Formula; Case; Functional; Remark; ΔE of ligand uptake [eV]
amorphous HfO2 (6.7 F nm⁻²); reaction Hf* + F* + Zn(C2H5)2(g) → Hf(C2H5)* + ZnF(C2H5)(g) at a top Hf atom (originally bonded to 5 F and 1 O), simulation cell with a 1.19 nm² cross-section parallel to the surface; ωB97M-V//r2SCAN+rVV10; "not checked against measurements; one patch of a glass that a learned potential made; the surface is metastable, as it has a lower form"; 1.04
fluorinated α-Al2O3(0001), θ(F) = 10.2 nm⁻²; reaction Al* + PMe3(g) → Al(PMe3)* at a top Al atom (originally bonded to 3 F and 3 O), rebuilt surface structure, A_cell = 1.37 nm²; r2SCAN+rVV10; "not checked against measurements; a state may be metastable; the starting site has a lower form; the surface has many rebuilt forms, and lower ones may exist"; -2.20
α-AlF3(11-20) slab; reaction Al* + pyridine(g) → Al(py)* (py = pyridine) at a top Al atom (originally bonded to 5 F), simulation cell with a 1.39 nm² cross-section parallel to the surface; ωB97M-V//r2SCAN+rVV10; not checked against measurements; -2.05
β-ZrF4(100) plus one ZrF4 formula unit; reaction Zr(NMe2)* + F* + HNMe2(g) → Zr(NMe2)2* + HF(g) at the added Zr atom (originally bonded to 6 F), simulation cell with a 1.54 nm² cross-section parallel to the surface; HSE06-D3(BJ)//r2SCAN+rVV10; "not checked against measurements; a state may be metastable"; 0.95